Computed values

rev-vdW-DF2 predicts that the reaction Ru(cymene)* → Ru(cyclo[C(CH(CH2)(CH3))CHCHC(CH3)CHCH])* + H* on Ru(10-15) (cymene: p-cymene) (remark: this method missed its lab check) has a transition-state energy relative to the adsorbed reactant of 0.41 eV.
r2SCAN+rVV10//rev-vdW-DF2 gives the SiH<sub>2</sub>I* → SiH<sub>2</sub>* + I* step on the Si-terminated RhSi(011) slab (MnP prototype, axes b < a < c) (remark: the same calculation in rev-vdW-DF2 missed its lab check) a transition-state energy relative to the adsorbed reactant of 0.11 eV.
rev-vdW-DF2 gives the reaction Mo(Cp)* → Mo(cyclo[CCHCHCHCH])* + H* on Si-terminated hexagonal MoSi2(10-11) (remark: this method missed its lab check) a transition-state energy relative to the adsorbed reactant of 1.66 eV.
RPBE//rev-vdW-DF2 gives SiClF<sub>3</sub>_ads → SiClF<sub>2</sub>_ads + F_ads on silicon-terminated tetragonal WSi<sub>2</sub>(112) (remark: the reactant is unbound in this method, so this means little) a transition-state energy relative to the adsorbed reactant of 0.90 eV.
r2SCAN+rVV10//rev-vdW-DF2 predicts that cyclo[C(CHC)CHCHCHCHCH]* + * → cyclo[C(CC)CHCHCHCHCH]* + H* over Mo(111) (remark: the same calculation in rev-vdW-DF2 missed its lab check) has a transition-state energy relative to the adsorbed reactant of 0.95 eV.
r2SCAN+rVV10//rev-vdW-DF2 predicts that the reaction CHCHC* → CCHC* + H* on Si-terminated TiSi(210) (axes b < c < a) (remark: the same calculation in rev-vdW-DF2 missed its lab check) has a transition-state energy relative to the adsorbed reactant of 1.22 eV.
rev-vdW-DF2 predicts that SiHI(a) → SiH(a) + I(a) on the Si-terminated (111) face of TiSi<sub>2</sub>, Strukturbericht C54 (remark: this method missed its lab check) has a transition-state energy relative to the adsorbed reactant of 0.41 eV.
RPBE//rev-vdW-DF2 gives the reaction Ti(N(CH3)2)3* → Ti(N(CH3)2)2* + N(CH3)2* on N/Ti-terminated TiN(100) a transition-state energy relative to the adsorbed reactant of 1.46 eV.
rev-vdW-DF2 gives C–B bond scission in BC* to give C* and B* on Al-terminated Al<sub>3</sub>Ta(110) (remark: this method missed its lab check) a transition-state energy relative to the adsorbed reactant of 2.13 eV.
r2SCAN+rVV10//rev-vdW-DF2 predicts that the elementary step CCHCC* + * → CCHC* + C* on Rh(211) (remark: the same calculation in rev-vdW-DF2 missed its lab check; the slab's lower magnetic state isn't used) has a transition-state energy relative to the adsorbed reactant of 0.92 eV.
r2SCAN+rVV10//rev-vdW-DF2 predicts that the decomposition of surface-bound SiFN(CH<sub>3</sub>)<sub>2</sub> to surface-bound N(CH<sub>3</sub>)<sub>2</sub> and SiF on silicon-terminated NiSi<sub>2</sub>(111) (remark: the same calculation in rev-vdW-DF2 missed its lab check) has a transition-state energy relative to the adsorbed reactant of 0.65 eV.
r2SCAN+rVV10//rev-vdW-DF2 gives the reaction cyclo[CCHCHCHCH]* → cyclo[CCCHCHCH]* + H* on Si-terminated Mo<sub>3</sub>Si(110) (remark: the same calculation in rev-vdW-DF2 missed its lab check) a transition-state energy relative to the adsorbed reactant of 1.04 eV.
optB88-vdW//rev-vdW-DF2 gives the surface reaction CH<sub>2</sub>NH<sub>2</sub>* → CH<sub>2</sub>NH* + H* on the Si-terminated IrSi(011) surface (axes b < a < c) (remark: the same calculation in rev-vdW-DF2 missed its lab check) a transition-state energy relative to the adsorbed reactant of 1.00 eV.
RPBE//rev-vdW-DF2 predicts that the reaction AlH3(N(CH3)3)* → AlH3* + N(CH3)3* on Al/Sc-terminated Al3Sc(111) precovered with 16.4 Al per nm² (1.16 nm² surface supercell) (remark: the surface itself rearranges; the layer rearranges into a lower form than its reference; only an estimate, as no saddle converged) has a transition-state energy relative to the adsorbed reactant of 0.55 eV, a TS energy vs. gas-phase reactant of 0.06 eV and a transition-state destabilisation relative to the clean surface, both energies referenced to the gas (positive = less stable) of 0.24 eV.
RPBE//rev-vdW-DF2 predicts that *Al(C<sub>2</sub>H<sub>5</sub>)Br<sub>2</sub> → *Al(C<sub>2</sub>H<sub>5</sub>)Br + *Br on Al<sub>3</sub>Ti(110) (Al-terminated) has a transition-state energy relative to the adsorbed reactant of 0.09 eV and a TS energy vs. gas-phase reactant of -0.83 eV.
rev-vdW-DF2 gives the reaction CHNH2* → CHNH* + H* on Si-terminated TaSi2(10-12) (remark: this method missed its lab check; the surface itself rearranges) a transition-state energy relative to the adsorbed reactant of 0.99 eV.
r2SCAN+rVV10//rev-vdW-DF2 gives the AlCl₂F* → AlCl₂* + F* step on the Al-terminated γ-TiAl(110) slab (remark: the same calculation in rev-vdW-DF2 missed its lab check; the slab's lower magnetic state isn't used) a transition-state energy relative to the adsorbed reactant of 0.72 eV and a TS energy vs. gas-phase reactant of -1.59 eV.
optB88-vdW//rev-vdW-DF2 predicts that the reaction Cu(acac)2* → Cu(acac)* + acac* on Al-terminated θ-CuAl2(001) precovered with 3.8 CH3 per nm² (1.83 nm² cell, acac: acetylacetonate) (remark: the same calculation in rev-vdW-DF2 missed its lab check on clean surfaces' barriers; the surface itself rearranges; it may split as it lands; the barrier may be far too high, as the path may not begin at the reactant's lowest pose; the layer rearranges into a higher form than its reference, and a lower one may exist; the search may have missed a lower arrangement of the layer; an earlier saddle may be higher) has a transition-state energy relative to the adsorbed reactant of 0.46 eV.
optB88-vdW//rev-vdW-DF2 predicts that the conversion of adsorbed Mo(NH<sub>3</sub>)F<sub>4</sub> to adsorbed Mo(NH<sub>2</sub>)(HF)F<sub>3</sub> on Mo/N-terminated β-Mo<sub>2</sub>N(001) (remark: the same calculation in rev-vdW-DF2 missed its lab check) has a transition-state energy relative to the adsorbed reactant of 1.15 eV.
optB88-vdW//rev-vdW-DF2 predicts that the dissociation of adsorbed H<sub>2</sub> into 2 adsorbed H atoms on Ir(111) at an EtCp coverage of 1.2 nm⁻² (1.61 nm² surface supercell) (remark: the same calculation in rev-vdW-DF2 missed its lab check on clean surfaces' barriers; the saddle is mainly another motion than the bond's breaking) has a transition-state energy relative to the adsorbed reactant of 0.16 eV, an activation energy of the reverse reaction from the separately adsorbed products of 0.60 eV and a TS energy vs. gas-phase reactant of 0.05 eV.
r2SCAN+rVV10//rev-vdW-DF2 gives CH<sub>4</sub>(ads) → CH<sub>3</sub>(ads) + H(ads) on CoSi(100) with mixed Co/Si termination (remark: the same calculation in rev-vdW-DF2 missed its lab check; the slab's lower magnetic state isn't used) a transition-state energy relative to the adsorbed reactant of 0.67 eV and a TS energy vs. gas-phase reactant of 0.38 eV.
rev-vdW-DF2 gives the surface reaction Si<sub>2</sub>H<sub>6</sub>* → SiH<sub>3</sub>SiH<sub>2</sub>* + H* on the Si-terminated PtSi(011) surface (axes b < a < c) (remark: this method missed its lab check) a transition-state energy relative to the adsorbed reactant of 0.25 eV and a TS energy vs. gas-phase reactant of -0.10 eV.
RPBE//rev-vdW-DF2 gives HCN(ads) → CH(ads) + N(ads) on CoAl(110) with mixed Al/Co termination a transition-state energy relative to the adsorbed reactant of 1.61 eV and a TS energy vs. gas-phase reactant of 0.14 eV.
rev-vdW-DF2 predicts that *SiCl<sub>2</sub>F<sub>2</sub> → *SiCl<sub>2</sub>F + *F on CoSi<sub>2</sub>(111) (Si-terminated) (remark: this method missed its lab check) has a transition-state energy relative to the adsorbed reactant of 1.10 eV and a TS energy vs. gas-phase reactant of 0.78 eV.